With DD-RSH-CAM with spin-orbit coupling, we obtain for CaTeO3 (space group P21) a calculated E_g^dir − E_g (DD-RSH-CAM) of 0.00 eV.

Calculations on Cd2CaSe3 (space group Cc) with DD-RSH-CAM with spin-orbit coupling yield a calculated E_g^dir − E_g (DD-RSH-CAM) of 0.00 eV.

Calculations on ZnBaOS (space group Cmcm) with DD-RSH-CAM with spin-orbit coupling yield a calculated E_g^dir − E_g (DD-RSH-CAM) of 0.36 eV.

With DD-RSH-CAM with spin-orbit coupling, we obtain for Hg3BeTe4 (space group P-43m) a calculated E_g^dir − E_g (DD-RSH-CAM) of 0.00 eV.

Calculations on Ta4Ra5O15 (space group P-3m1) with DD-RSH-CAM with spin-orbit coupling yield a calculated E_g^dir − E_g (DD-RSH-CAM) of 0.01 eV.

With DD-RSH-CAM with spin-orbit coupling, we obtain for TlAlSiO4 (space group P21/c) a calculated E_g^dir − E_g (DD-RSH-CAM) of 0.06 eV.

Calculations on InZn2AgSe4 (space group I-42m) with DD-RSH-CAM with spin-orbit coupling yield a calculated E_g^dir − E_g (DD-RSH-CAM) of 0.00 eV.

With DD-RSH-CAM with spin-orbit coupling, we obtain for Y2CaTe4 (space group P2/m) a calculated E_g^dir − E_g (DD-RSH-CAM) of 0.00 eV.